GGA-PBE predicts that Fe2Co7Ni [P3m1] has a DOS within ~0.2 eV of EF of 1.012 states/eV per atom, a DOS spin polarization near EF of -62.00 % and a max. atomic spin moment ms of 2.397 Bohr magnetons.